Simulation summary

Q: What does DFT (r2SCAN) give for a Ga atom (bonded to 5 O at 1.87 to 2.10 Å) in amorphous InGaZnO4 (cooled at 270 K/ps) (defect-free, quenched sample 7) (remark: such values missed their lab check; a learned potential made the glass)?
A: The ⁷¹Ga QCC (C_Q) is -12.7 MHz and the η (EFG) is 0.14.